Calculated properties

rhodium silicide (RhSi) (C2/m) by mBEEF (remark: doubtful: it includes the strain energy of another functional's geometry) => heat of formation -0.77 eV atom⁻¹ [experiment: RhSi (P213): formation enthalpy = -122.17 kJ/mol, or -0.63312 eV/atom]
F2 I4 Pb1 Rb2 (I4/mmm) by SevenNet-l3i5 (machine-learned potential) => heat of formation -1.40 eV atom⁻¹
Au2 Hg1 S2 Sn1 Te2 (Fmm2) by MACE-MPA-0 (machine-learned potential) => heat of formation -0.11 eV atom⁻¹
K2CdCl4 (C2/m) by MS1 => heat of formation -1.68 eV atom⁻¹